First-principles data

bare Ru(0001), surface Ru atom (bonded to 9 Ru, and to O of the adsorbate; 0.1 Å above the adsorbate-free surface's top heavy atom; one of 3 alike) beside adsorbed atomic O, coverage 0.99 per nm²
functional: r²SCAN ΔSCF on r²SCAN+rVV10 geometries
Ru 3d5/2 BE (vs. EF, one-point calibration to experiment): 279.98 eV
Ru 3d5/2 CLS relative to the substrate component: -0.01 eV
initial-state term of ΔEB(Ru 3d5/2) relative to the substrate line: 0.07 eV
Ru 3d5/2 final-state shift vs. the substrate line: -0.08 eV